crystal; symmetry; system; theory; calculated bandgap [eV]
CaMg2S3; Immm; (010) surface, 10.8 Å film; HSE06; 4.1
(100) RuSn2 surface; I4/mcm; thickness t = 12.7 Å; PBEsol; 0.0